First-principles data

The recoil ejection of F from the surface of H-terminated Si(110) (initially one H per surface Si) with 9.6 H atoms per nm² replaced by F (F recoil perpendicular to and away from the surface, site 0.05 Å below the outermost atom, 1 F–Si surface bond, cell area 1.25 nm², 0 K) was studied in r2SCAN molecular dynamics (remark: not checked against measurements), where its outward kinetic energy left to the F once it has escaped (estimated after a recoil of 7.238 eV) equals 0.12 eV and its outward kinetic energy left to the F once it has escaped (estimated after a recoil of 8.197 eV) equals 1.45 eV. Within r2SCAN molecular dynamics, the recoil ejection of F from the surface of clean Al(100) + 6.3 F/nm² (outermost F atom with 1 F-Al bond to the surface, recoil along the outward surface normal, 1.27 nm² cell, 0 K) (remark: not checked against measurements) is found to have an outward kinetic energy left to the F once it has escaped (estimated after a recoil of 8.199 eV) of 0.20 eV and an outward kinetic energy left to the F once it has escaped (estimated after a recoil of 10.36 eV) of 2.66 eV.